First-principles data

1. MAX-phase CGeTi2, -0.75% strain applied along the [0001] axis: RPBE average volume per atom 13.7 A^3/atom
2. T2-Al2C2Mg: PBEsol a-axis lattice constant 3.375 Å, lattice constant c 5.772 Å, mass density 2.983 g cm⁻³, average nearest-neighbor distance ⟨d_NN⟩ 2.101 Å, d_min(C–first shell) 2.003 Å, maximum first-shell C–neighbour separation r_max 2.198 Å [measured: a = 3.377 Å]
3. Al2Ti (Cmcm): LDA electronic DOS in a window of about ±0.2 eV centered on the Fermi energy 0.709 states/eV per atom
4. matlockite (PbFCl) (P4/nmm): GLLB-SC harmonic average of the effective mass of holes over crystal directions 1.094 m_e
5. AsCa3Ge (Pm-3m): PET-OMat-S (machine-learned potential) lowest zone-center optical phonon frequency (negative if imaginary) -39.84 1/cm
6. zirconium difluoride (ZrF2) (I4/mmm): LDA in-plane ρλ product 24.39 10⁻¹⁶ Ω m², product of resistivity and electron mean free path along the c direction 5.777 10⁻¹⁶ Ω m²
7. L12 Pd3Ti, +1.6% uniaxial deformation along [001], cell otherwise fixed: LDA theoretical electronic band gap 0.00 eV
8. CCdS3 (R-3c): LDA theoretical electronic band gap 0.54 eV